| crystal | space group | system | lab value | method | remark | result |
|---|---|---|---|---|---|---|
| Nb8CN7 | P-3m1 | neutral B interstitial, 32-atom cell, from the pure elements | - | DFT (PBE) | - | formation energy 5.3 eV |
| Cu2Sn4CdCaO8 | I4mm | - | - | r²SCAN+D3(BJ) | - | formation enthalpy -1.4 eV atom⁻¹ |
| (11-20)-oriented sodium yttrium oxide surface | R-3m | 3.4 Å film | - | HSE06@PBE | - | E_vac − E_VBM 5.6 eV |
| (110)-oriented potassium fluoride surface | Fm-3m | 9.4 Å film | - | DFT (PBEsol) | - | mean nearest-neighbour distance 2.574 Å; z_max − z_min of the slab's atomic positions 7.344 Å; min. internuclear distance 2.551 Å |
| Fe2PBr | P4mm | isolated sheet, 1 layer | - | DFT-LDA | doubtful | work function Φ 4.4 eV |
| (010)-oriented monoclinic digallium trisulfide surface | - | 12.8 Å film | - | DFT (PBE) | - | E_vac − E_CBM 3.8 eV |
| zinc-blende GaP | F-43m | (110) surface, 5.8 Å film | surface energy = 1.9 J/m² (zinc-blende, (110) face) | rSCAN | - | E_surf 1.0 J m⁻² |
| (010)-oriented TiW2HfO8 surface | Cmmm | 10.3 Å film | - | DFT (PBE) | - | electronic density of states near the Fermi level (within about 0.2 eV) 0.525 states/eV per atom |